DFT results

When a (110)-stacked superlattice of perovskite-structured SrTiO3 and SrHfO3 (m = 1 and n = 3 cation layers, stress σ = 0, P21) is calculated with DFT-LDA (remark: not checked against measurements), the calculated band gap is 3.3 eV.